Computed values

According to DFT-r2SCAN, an O atom (bonded to 2 In and 1 Zn; to 3 In and 1 Zn without the defect; 2.11 Å from the defect) at an O vacancy holding one H (charge +1; as H on metal; the missing O was bonded to 2 In and 2 Zn; nearest metals Zn at 1.7 Å, In at 2.3 Å, Zn at 2.4 Å, In at 2.8 Å and Zn at 4.3 Å) in low-density a-InGaZnO₄ (ρ = 5.24 g/cm³) (remark: such values missed their lab check; a learned potential made the glass; includes a lasting rearrangement of the glass) has a ¹⁷O quadrupole coupling C_Q (eQV_zz/h) of 5.66 MHz and a quadrupolar asymmetry parameter ηQ of 0.25.
According to rev-vdW-DF2//r²SCAN+rVV10, the reaction HF(g) → HF(surface, split or whole) on α-quartz SiO₂(0001) with initially 9.7 Q2 silanols (OH groups) per nm², after 1.4 HF per nm² have adsorbed (1.44 nm² surface cell) (remark: not checked against measurements) has an average ΔE of reaction over the coverage range from zero to the present coverage of -0.64 eV and an average reaction energy from 0.7 per nm² to this coverage of -0.66 eV.